{"compound": "monoclinic gallia", "system": "Be incorporated on the Ga sublattice (BeGa), charge +1, spin 1, on the Ga site with 4 O at a mean 1.84 Å, about C1 symmetry, nucleus: Be with 4 O at 1.59 to 1.79 Å, part of the defect, 1.79 Å from the atom with the most spin", "method": "r2SCAN on HSE06 geometries", "remark": "a lower, rearranged state exists", "isotropic ⁹Be HFCC a_iso [MHz]": 3.32, "dipolar hyperfine coupling constant T of ⁹Be (A∥ = a_iso + 2T) [MHz]": 0.54, "e²qQ/h (⁹Be) [MHz]": -0.84, "net spin within the atom's Voronoi cell [electrons]": -0.016}